| crystal | symmetry | method | remark | result |
|---|---|---|---|---|
| Co6Nb3Ta4 | R-3m, No. 166 | r2SCAN | - | largest atomic magnetic moment 1.05 μ_B; saturation magnetization 0.00 T; unsigned degree of spin polarisation at EF 0.00 %; energy gain of the FM state over the most stable alternative spin configuration -7 meV per magnetic atom |
| Au5Ba8 | C2/m, No. 12 | r2SCAN | the magnetic order is undecided | largest atomic magnetic moment 0.03 μ_B; saturation magnetization 0.01 T; unsigned degree of spin polarisation at EF 10 % |
| Al31Bi16Sb16Ti | C2, No. 5 | r2SCAN+rVV10 | the magnetic order is undecided | largest atomic magnetic moment 0.94 μ_B; saturation magnetization 0.01 T |
| C4CuN4Pt | Cmcm, No. 63 | r2SCAN+rVV10 | - | largest atomic magnetic moment 0.70 μ_B; saturation magnetization 0.00 T; energy gain of the FM state over the most stable alternative spin configuration -3 meV per magnetic atom |